First-principles data

amorphous InGaZnO<sub>4</sub> with a low mass density of 4.75 g cm⁻³, 24 Ga atoms, defect-free, quenched sample 4 by r2SCAN with semicore states (remark: such values missed their lab check; a learned potential made the glass) → mean size of the quadrupole coupling C_Q of ⁷¹Ga (over all) 20.2 MHz, mean size of the quadrupole coupling C_Q of ⁷¹Ga (over the 22 bonded to 4 O) 20.8 MHz